1. Si dangling-bond defect backed by Ge, O and Si, one each, near the interface of HfO$_{2}$/SiO$_{2}$ on Si$_{0.5}$Ge$_{0.5}$(001) strained to Si, 0.7 Å into the Si0.5Ge0.5 from interface 1, the upper (001) face of Si0.5Ge0.5 against SiO2, total charge 0, reaction: Si• + NH3 → Si-NH2 + H: HSE06 (remark: one path at one site in one model; the molecule starts bonded to another atom; the released atom ends up bonded, not free; not checked against measurements) E$_{FS}$ − E$_{IS}$ 1.40 eV
2. O vacancy near the nitrided SiO$_{2}$/4H-SiC interface (polar faces), 5.6 Å into the amorphous SiO2 from interface 1, the Si face, (0001), of 4H-SiC against nitrided SiO2, total charge 0, reaction: Si-Si + HF → Si-F + H-Si: HSE06 (remark: one path at one site in one model; an end point may not be fully relaxed; may include a change elsewhere in the stack; not checked against measurements) E$_{FS}$ − E$_{IS}$ -2.56 eV
3. near-interface V_N, SiO$_{2}$ on the polar faces of Al$_{0.25}$Ga$_{0.75}$N, 3.9 Å into the Al0.25Ga0.75N from interface 1, the metal face, (0001), of Al0.25Ga0.75N against SiO2, total charge +1, reaction: the N vacancy + H2 → 2 H on its cations: HISS (remark: one path at one site in one model; the H2 is bound to the site; an end point may not be fully relaxed; the path dips below its end; not checked against measurements) E$_{FS}$ − E$_{IS}$ -1.82 eV
4. a Si dangling bond (backed by two Si and one O) near the interface of HfSiO4 on Si(001), 0.6 Å into the Si from interface 2, the lower (001) face of Si against HfSiO4, total charge 0, reaction: Si-H + HF → Si-F + H2: RPBE (remark: one path at one site in one model; an end point may not be fully relaxed; not checked against measurements) E$_{FS}$ − E$_{IS}$ -0.66 eV
5. vacant O site near the boundary between non-crystalline Al$_{2}$O$_{3}$ and non-crystalline SiO$_{2}$, 6.1 Å into the amorphous SiO2 from interface 1, total charge 0, reaction: among the atoms of Si-Si + a free H atom, a step that forms Si-H: HISS (remark: one path at one site in one model; not checked against measurements) E$_{FS}$ − E$_{IS}$ -3.56 eV
6. O vacancy near the interface of amorphous Al$_{2}$O$_{3}$ on monolayer WSe$_{2}$, 3.2 Å into the amorphous Al2O3 from interface 1, total charge +1, reaction: H in the O vacancy → the vacancy + H on a nearby anion: HISS (remark: one path at one site in one model; an end point may not be fully relaxed; may include a change elsewhere in the stack; the path dips below its end; not checked against measurements) E$_{FS}$ − E$_{IS}$ 2.40 eV
7. regular Si-O bond near the interface of HfO$_{2}$ on Si(001), 0.4 Å into the Si from interface 1, the upper (001) face of Si against HfO2, total charge 0, reaction: among the atoms of Si-O + HF, a step that breaks Si-O, Hf-O, O-Hf, O-H, Hf-F, Hf-O, O-Hf, Hf-O and Hf-F and forms Si-F, O-H, O-Hf, O-Hf, Hf-O, Hf-O and O-Hf: HISS (remark: one path at one site in one model; may include a change elsewhere in the stack; not checked against measurements) E$_{FS}$ − E$_{IS}$ 2.50 eV
8. N-Si2 dangling bond near the polar Al$_{0.25}$Ga$_{0.75}$N/Si$_{3}$N$_{4}$ interfaces, 4.8 Å into the amorphous Si3N4 from interface 2, the N face, (000-1), of Al0.25Ga0.75N against Si3N4, total charge 0, reaction: N-H + H′2 → N-H′ + HH′: HISS (remark: one path at one site in one model; not checked against measurements) E$_{FS}$ − E$_{IS}$ 0.00 eV
9. a regular Si-N bond near the interface of Si3N4 on Si(001), 1.8 Å into the amorphous Si3N4 from interface 1, total charge 0, reaction: among the atoms of Si-N + H2, a step that breaks H-H and forms Si-H, Si-H and N-H: RPBE (remark: one path at one site in one model; not checked against measurements) E$_{FS}$ − E$_{IS}$ 1.01 eV
10. oxygen vacancy (V_O) close to the interface between amorphous SiO$_{2}$ and amorphous InGaZnO$_{4}$ (model 2), 1.8 Å into the amorphous SiO2 from interface 1, total charge 0, reaction: among the atoms of Si-Si + NH3, a step that breaks Si-H and N-H and forms Si-H and N-H: RPBE (remark: one path at one site in one model; only one step of a longer route, starting from an intermediate; not checked against measurements) E$_{FS}$ − E$_{IS}$ 0.00 eV
11. an O vacancy near the interface of SiO2 on relaxed Si0.25Ge0.75(001), 1.4 Å into the amorphous SiO2 from interface 1, total charge 0, reaction: Si-Si + H2 → Si-H + H-Si: r2SCAN (remark: one path at one site in one model; the reactants have a lower arrangement; the products have a lower arrangement; not checked against measurements) E$_{FS}$ − E$_{IS}$ 0.75 eV
12. an O vacancy near the interface of SiO2 on Si0.75Ge0.25(001) strained to Si, 5.7 Å into the amorphous SiO2 from interface 1, total charge 0, reaction: Si-Si + HCl → Si-Cl + H-Si: HSE06 (remark: one path at one site in one model; an end point may not be fully relaxed; may include a change elsewhere in the stack; the reactants have a lower arrangement; not checked against measurements) E$_{FS}$ − E$_{IS}$ -1.41 eV
13. ordinary Al–O bond near the interface between the Al$_{2}$O$_{3}$ film and the As-terminated In$_{0.5}$Ga$_{0.5}$As(001) surface, 1.0 Å into the amorphous Al2O3 from interface 1, the upper As-terminated (001) face of In0.5Ga0.5As against Al2O3, total charge 0, reaction: Al-O + HCl → Al-Cl + H-O: r2SCAN (remark: one path at one site in one model; the bonds that change differ from those named; an end point may not be fully relaxed; the path dips below its start; not checked against measurements) E$_{FS}$ − E$_{IS}$ -0.70 eV
14. N3≡Ga• dangling bond near the SiO$_{2}$/GaN polar-face interfaces, 0.7 Å into the GaN from interface 1, the Ga face, (0001), of GaN against SiO2, total charge 0, reaction: among the atoms of Ga• + H2S, a step that breaks Ga-O, Ga-O and S-H and forms Ga-H and Ga-S: RPBE (remark: one path at one site in one model; not checked against measurements) E$_{FS}$ − E$_{IS}$ -1.03 eV
15. silicon dangling bond back-bonded to three silicon atoms near the interface of SiO$_{2}$ with Si(001) (model #3), 0.8 Å into the Si from interface 2, total charge 0, reaction: Si• + H2O → Si-OH + H: r2SCAN+rVV10 (remark: one path at one site in one model; the bonds that change differ from those named; the released atom ends up bonded, not free; an end point may not be fully relaxed; the path dips below its end; the reactants have a lower arrangement; the products have a lower arrangement; not checked against measurements) E$_{FS}$ − E$_{IS}$ 0.06 eV
16. ordinary bond between two As atoms in the near-interface region of Al$_{2}$O$_{3}$ on (001)-oriented, As-terminated GaAs, 1.0 Å into the GaAs from interface 1, the upper As-terminated (001) face of GaAs against Al2O3, total charge +1, reaction: among the atoms of As-H-As, a step that breaks As-As and As-H and forms As-As and As-H: HSE06 (remark: one path at one site in one model; not checked against measurements) E$_{FS}$ − E$_{IS}$ -0.31 eV
17. vacant O site near the interface of orthorhombic-phase HfO$_{2}$(100) on amorphous SiO$_{2}$, 3.0 Å into the orthorhombic HfO2 from interface 1, total charge 0, reaction: among the atoms of the O vacancy + H2, a step that breaks Hf-H and forms Hf-H and Hf-H: HISS (remark: one path at one site in one model; the start was held apart, and is no minimum; not checked against measurements) E$_{FS}$ − E$_{IS}$ -0.67 eV
18. Ge dangling bond backed by two Si and one Ge near the interface of SiO$_{2}$ on relaxed Si$_{0.5}$Ge$_{0.5}$(001), 1.4 Å into the Si0.5Ge0.5 from interface 1, total charge 0, reaction: Ge-Cl + H2O → Ge-OH + HCl: r2SCAN (remark: one path at one site in one model; an end point may not be fully relaxed; not checked against measurements) E$_{FS}$ − E$_{IS}$ 0.77 eV